Crystal, Symmetry, Method, Remark, Energy of mixing from Mn2RuAl3 and Mn2RuGa3 in the P4/mmm structure [meV/atom]
Mn₂RuAl₂Ga, No. 107, optB88-vdW, doubtful: it includes the strain energy of another functional's geometry, -8.630